formula & space group & method & remark & total magnetic moment per atom [μ_B/atom] \\
\hline
orthorhombic TiW3Ni2B4 & Pmm2 & r2SCAN meta-GGA & - & 0.00 \\
orthorhombic TlFe2S3 & Cmcm & DFT (PBE) & - & 0.00 \\
rhombohedral CoFeO3 & R3c & DFT (PBE) & - & 0.00 \\
KMgCl3 & Pm-3m & r²SCAN0 & - & 0.00 \\
tetragonal LiSr2NiO4 & I4/mmm & r²SCAN+U & - & 0.00 \\
orthorhombic Li3Mo2N4 & Pmc2_1 & r2SCAN meta-GGA & - & 0.00 \\
tetragonal LaCoNiP2 & I-4m2 & r2SCAN meta-GGA & - & 0.34 \\
monoclinic Ca2ThMoO6 & P2_1 & r²SCAN+U & - & 0.20 \\
triclinic K2Si4S9 & P1 & r2SCAN meta-GGA & - & 0.00 \\
orthorhombic FeNbO4 & Pnc2 & r2SCAN meta-GGA & - & 0.00 \\
triclinic Na2BF3(BF4)2 & P1 & r2SCAN meta-GGA & - & 0.00 \\
Mn8Ir2Pt7Ga2 & I4mm & r2SCAN meta-GGA & - & 0.00 \\
orthorhombic Na3NbO4 & Fmm2 & r2SCAN meta-GGA & - & 0.00 \\
orthorhombic CsLiHfSe2S & Cmcm & r2SCAN meta-GGA & - & 0.00 \\
hexagonal FeCN2 & P6_3/mmc & r²SCAN+rVV10 & - & 0.00 \\
orthorhombic Fe8Rh3Al & Pmmm & r2SCAN meta-GGA & - & 2.05 \\
rhombohedral PbAlO3 & R3 & r2SCAN meta-GGA & - & 0.00 \\
tetragonal Gd4SbSe3 & I4/mmm & r²SCAN+rVV10 & the magnetic order is undecided & 0.00 \\
orthorhombic LaPtH3 & Cmcm & r2SCAN meta-GGA & - & 0.00 \\
Li2Lu2CdTe5 & P3m1 & HSE06 hybrid DFT & - & 0.00 \\
orthorhombic GdPS & Pnma & r2SCAN meta-GGA & - & 0.00 \\
SrNi2P4 & I4/mmm & r2SCAN meta-GGA & - & 0.00 \\
ZrAl3-type MgPd3 & - & r2SCAN meta-GGA & - & 0.00 \\
orthorhombic TiGeSi & Cmcm & DFT (PBE) & - & 0.00 \\
CsAgCdO2 & P2/c & r²SCAN+rVV10 & - & 0.00 \\
gurimite (Ba3V2O8) & - & r²SCANh & - & 0.00 \\
Lu2FeAlO6 & P21/c & r2SCAN meta-GGA & - & 0.00 \\
monoclinic RbAgCuF6 & C2/c & r2SCAN meta-GGA & - & 0.00 \\
LiMgNi4B3 & C222 & r2SCAN meta-GGA & - & 0.00 \\
tetragonal CsMnSb2 & I4/mmm & r2SCAN meta-GGA & - & 0.00 \\
tetragonal ZrTaIr2 & P4/mmm & DFT (PBE) & - & 0.00 \\
DyIr2AlSi & P4/nmm & DFT (PBE) & 4f moments left out & 0.00 \\